{"compound": "amorphous HfO2 film surface with an areal OH density of 6.7/nm²", "system": "reaction O-H* + HfCp2Me2 → O-Hf(C5H5)Me2* + CpH (HfCp2Me2 = bis(cyclopentadienyl)dimethylhafnium) at a full inhibitor layer of acetylacetone (enol) (bound by Hacac + OH* → C5H7O2* + H2O; 3.3 per nm²), 1.19 nm² cell, gas at 10 Pa", "method": "transition-state theory on r²SCAN+rVV10", "remark": "not checked against measurements; from a constrained structure, not a true saddle; one patch of a glass that a learned potential made; with estimated vibrations", "log10 of the pre-exponential factor for the reaction from the adsorbed state in s⁻¹ at 250 °C": 11.3, "lg(k/s⁻¹) for the reaction starting from the adsorbed state, 250 °C": -28.8}
{"compound": "bare W(110)", "system": "reaction [S]* + HfCp2Cl2 → Cl* + [S]Hf(C5H5)2Cl* (HfCp2Cl2 = dichlorobis(cyclopentadienyl)hafnium) at a full inhibitor layer of butanethiol (bound by BuSH → C4H9* + S* + ½ H2; 2.7 per nm²), 1.48 nm² cell, gas at 10 Pa", "method": "transition-state theory on r²SCAN+rVV10", "remark": "not checked against measurements; from a constrained structure, not a true saddle; with estimated vibrations", "log10 of the pre-exponential factor for the reaction from the adsorbed state in s⁻¹ at 250 °C": 12.0, "lg(k/s⁻¹) for the reaction starting from the adsorbed state, 250 °C": -0.1}
{"compound": "amorphous SiO2 film surface with an areal OH density of 4.1/nm²", "system": "reaction [C2H3O2]* + MoOCl4 → Cl* + [C2H3O2]MoOCl3 at a full inhibitor layer of acetic acid (bound by AcOH + OH* → C2H3O2* + H2O; 3.4 per nm²), less one molecule per cell,, 1.45 nm² cell, gas at 10 Pa", "method": "transition-state theory on r²SCAN+rVV10", "remark": "not checked against measurements; from a constrained structure, not a true saddle; one patch of a glass that a learned potential made; the slab has a lower form; with estimated vibrations", "log10 of the pre-exponential factor for the reaction from the adsorbed state in s⁻¹ at 400 °C": 13.2, "lg(k/s⁻¹) for the reaction starting from the adsorbed state, 400 °C": -1.7}
{"compound": "bare Ru(0001)", "system": "reaction Ru(tmm)(CO)3 → C7H5O3Ru* + H* (by C-H scission; Ru(tmm)(CO)3 = tricarbonyl(trimethylenemethane)ruthenium) at a full inhibitor layer of hexanethiol (bound by HexSH → C6H13S* + ½ H2; 5.7 per nm²), less one molecule per cell,, 1.57 nm² cell, gas at 10 Pa", "method": "transition-state theory on r²SCAN+rVV10", "remark": "not checked against measurements; with estimated vibrations", "log10 of the pre-exponential factor for the reaction from the adsorbed state in s⁻¹ at 250 °C": 12.5, "lg(k/s⁻¹) for the reaction starting from the adsorbed state, 250 °C": 1.2}
{"compound": "TiN(100) (clean surface)", "system": "reaction HfCp2Me2 → C12H15Hf* + H* (by C-H scission, with the H going to the surface's N; HfCp2Me2 = bis(cyclopentadienyl)dimethylhafnium), 1.16 nm² cell, gas at 10 Pa", "method": "transition-state theory on r²SCAN+rVV10", "remark": "this method missed its lab check on sticking probabilities; with estimated vibrations", "log10 of the pre-exponential factor for the reaction from the adsorbed state in s⁻¹ at 250 °C": 12.6, "lg(k/s⁻¹) for the reaction starting from the adsorbed state, 250 °C": 3.9}
{"compound": "amorphous Si3N4 with 4.3 NH2 and 4.3 NH per nm², carrying the product of N-H* + Ru(EtCp)2 → N-Ru(EtCp)* + EtCpH", "system": "reaction Ru(EtCp)* + H2 → RuH* + EtCpH, 1.16 nm² cell, gas at 10 Pa", "method": "transition-state theory on r²SCAN+rVV10", "remark": "not checked against measurements; its edge-sharing tetrahedra may be unusually reactive; one patch of a glass that a learned potential made; the precursor's own reaction is doubtful; the slab has a lower form; with estimated vibrations", "log10 of the pre-exponential factor for the reaction from the adsorbed state in s⁻¹ at 250 °C": 10.4, "lg(k/s⁻¹) for the reaction starting from the adsorbed state, 250 °C": 2.7}
{"compound": "bare Mo(110)", "system": "reaction MoOCl4 → MoOCl3* + Cl* at a full inhibitor layer of aniline (bound by aniline → C6H6N* + ½ H2; 2.6 per nm²), less one molecule per cell,, 1.54 nm² cell, gas at 10 Pa", "method": "transition-state theory on r²SCAN+rVV10", "remark": "not checked against measurements; with estimated vibrations", "log10 of the pre-exponential factor for the reaction from the adsorbed state in s⁻¹ at 400 °C": 13.2, "lg(k/s⁻¹) for the reaction starting from the adsorbed state, 400 °C": 11.4}
{"compound": "amorphous Ta2O5 with 4.7 OH per nm²", "system": "reaction Ru(acac)2(CO)2 → Ru(acac)(CO)2* + acac* (Ru(acac)2(CO)2 = bis(acetylacetonato)dicarbonylruthenium), 1.27 nm² cell, gas at 10 Pa", "method": "transition-state theory on r²SCAN+rVV10", "remark": "this method missed its lab check on sticking probabilities; crowded by its periodic images; from a constrained structure, not a true saddle; one patch of a glass that a learned potential made; the slab has a lower form; with estimated vibrations", "log10 of the pre-exponential factor for the reaction from the adsorbed state in s⁻¹ at 250 °C": 13.5, "lg(k/s⁻¹) for the reaction starting from the adsorbed state, 250 °C": -6.8}
{"compound": "native oxide of molybdenum, modeled as amorphous MoO3 with 4.1 OH per nm²", "system": "reaction O-H* + MoOF4 → O-MoF4(OH)*, 1.46 nm² cell, gas at 10 Pa", "method": "transition-state theory on r²SCAN+rVV10", "remark": "this method missed its lab check on sticking probabilities; an upper limit; from a constrained structure, not a true saddle; one patch of a glass that a learned potential made; with estimated vibrations", "log10 of the pre-exponential factor for the reaction from the adsorbed state in s⁻¹ at 250 °C": 13.0, "lg(k/s⁻¹) for the reaction starting from the adsorbed state, 250 °C": 3.4}
{"compound": "amorphous InGaZnO4 film surface with an areal OH density of 6.9/nm²", "system": "reaction O-[C3H9Si]* + Hf(NMe2)4 → O-Hf(NMe2)3* + [C3H9Si]NMe2 (Hf(NMe2)4 = tetrakis(dimethylamido)hafnium) at a full inhibitor layer of (dimethylamino)trimethylsilane (bound by SiMe3(NMe2) + H* → SiC3H9* + C2H7N; 3.4 per nm²), 1.16 nm² cell, gas at 10 Pa", "method": "transition-state theory on r²SCAN+rVV10", "remark": "not checked against measurements; from a constrained structure, not a true saddle; one patch of a glass that a learned potential made; the slab has a lower form; with estimated vibrations", "log10 of the pre-exponential factor for the reaction from the adsorbed state in s⁻¹ at 250 °C": 9.6, "lg(k/s⁻¹) for the reaction starting from the adsorbed state, 250 °C": -15.8}
{"compound": "Cu native-oxide surrogate, Cu2O(100) with 5.6 bridging OH per square nanometer", "system": "reaction HfCl4 → HfCl3* + Cl* at a full inhibitor layer of bis(dimethylamino)dimethylsilane (bound by SiMe2(NMe2)2 + H* → SiC4H12N* + C2H7N; 1.4 per nm²), less one molecule per cell,, 1.43 nm² cell, gas at 10 Pa", "method": "transition-state theory on r²SCAN+rVV10", "remark": "not checked against measurements; from a constrained structure, not a true saddle; the top lies beyond the product, and no barrier on the way was located; with estimated vibrations", "log10 of the pre-exponential factor for the reaction from the adsorbed state in s⁻¹ at 250 °C": 13.1}
{"compound": "bare Cu(111)", "system": "reaction Hf(NMe2)4 → Hf(NMe2)3* + NMe2* (Hf(NMe2)4 = tetrakis(dimethylamido)hafnium) at a full inhibitor layer of CF3COOH (bound by CF3COOH → C2O2F3* + ½ H2; 6.1 per nm²), 1.48 nm² cell, gas at 10 Pa", "method": "transition-state theory on r²SCAN+rVV10", "remark": "not checked against measurements; a lower path may exist; from a constrained structure, not a true saddle; the adsorbed precursor is ionized, so this holds only at about one per cell; the inhibitors move aside, over an unknown barrier; with estimated vibrations", "log10 of the pre-exponential factor for the reaction from the adsorbed state in s⁻¹ at 250 °C": 9.9, "lg(k/s⁻¹) for the reaction starting from the adsorbed state, 250 °C": -36.0}